At the r2SCAN level, Be on Ga's site next to N on As's site in zinc-blende GaAs (F-43m) (charge -1, C3v symmetry, local vibrational mode: the 3rd highest of 4) shows a Δω_harm (¹⁴N → ¹⁵N at the defect N) of -4.7 1/cm.
According to r2SCAN, the As–B complex (As_{N}–B_{Ga}) in wurtzite gallium(III) nitride (charge +1, Cs symmetry, local vibrational mode: the 4th highest of 7, mostly of atoms other than the defect's B, in a phonon gap) (remark: its lab check passed, but had no case like this) has a ¹¹B→¹⁰B isotope shift of the harmonic frequency for the defect's B atom of 1.0 1/cm.